DFT results

Bi₆NiBr in Cm, metal: Li
functional: r2SCAN+rVV10
cathodic limit vs. Li: 2.39 V
specific capacity for the first step of reduction by lithium: 19 mAh/g